Calculated properties

| Formula | Space group | Case | Functional | H2S adsorption energy ΔE_ads in the molecular state from r2SCAN [eV] |
|---|---|---|---|---|
| Cr3Pd13(102) surface | I4/mmm | - | r²SCAN | -0.76 |
| Hf2Pd3Zn(0001) surface | P-3m1 | - | r²SCAN | -0.67 |
| La3Pd3Zn8 | Immm | (001) surface | r²SCAN | -0.65 |
| La2Pt4AlSi3 | P-4m2 | (100) surface | r²SCAN | -0.81 |
| CaYPt4Si4(100) surface | P4mm | - | r²SCAN | -0.91 |
| Ni8GeSi7 | P-1 | (1-11) surface | r²SCAN | -0.78 |
| Pt7InSi2(001) surface | I4/mmm | - | r²SCAN | -0.93 |
| NdNiAl4 | Cmcm | (010) surface | r²SCAN | -0.80 |